| formula | case | method | remark | oxygen K-edge XAS onset (0.25 Mb cross-section threshold) [eV] | centroid energy of the O K-edge absorption spectrum between 528 and 548 eV [eV] | energy position of peak 1 of 5 in the O K-edge X-ray absorption near-edge structure [eV] | O K-edge absorption peak energy (2nd of 5 peaks) [eV] | O K-edge XANES peak position (peak 3 of 5) [eV] | energy position of peak 4 of 5 in the O K-edge X-ray absorption near-edge structure [eV] |
|---|---|---|---|---|---|---|---|---|---|
| amorphous InGaZnO4 of low density (4.75 g/cm³) | O atom (neighbours Zn at 1.87 Å (which has 3 O), In at 2.09 Å (5 O), In at 2.10 Å (5 O)), defect-free, quenched sample 4, 1 eV broadening, energy scale calibrated to ZnO's measured peak | r2SCAN with half a core hole | such values missed their lab check; a learned potential made the glass | 531.06 | 538.56 | 532.4 | 534.1 | 536.3 | 539.2 |